Compound; Space group; System; Theory; Result
Zn3Hf3N; Fd-3m, #227; -; r²SCAN; "principal plasma energy ratio ħω_p,mid/ħω_p,max 1; α_sol (flat surface) 47 %; luminous transmittance in daylight (10 nm film) 27 %; LSPR quality factor −ε′/ε″ (λ = 633 nm) 0.00; R at 633 nm 53 %; polarization contrast in reflectance at 633 nm 0 points"
GeTe2; I-42d, #122; -; r²SCAN; LTC in the direction of easiest heat flow at room temperature from the phonon Boltzmann equation at the r2SCAN level 1.90 W/m-K
In2Pd2Sc; P-3m1, #164; -; phonons alone in r2SCAN, at 300 K; electron λ_mfp (300 K, r2SCAN) 17.5 nm
BeP2; C2/c; -; r2SCAN's bands fitted to HSE06's (with spin-orbit coupling); electronic band gap used (HSE06 hybrid functional, spin-orbit effects included) 1.53 eV
InSe2; P2_1/c, #14; -; strained cells' levels (r2SCAN, without spin-orbit coupling); electron deformation potential 2.9 eV
Sr2Co(SO3)3; P-1; -; r2SCAN+U; E_f -2.06 eV/atom
Cd4TeSeS2; I-42m; (103) surface; r²SCAN; E_surf 0.50 J m-2
V2NiO6; C2/c, #15; -; r2SCAN+U; bulk modulus 71 GPa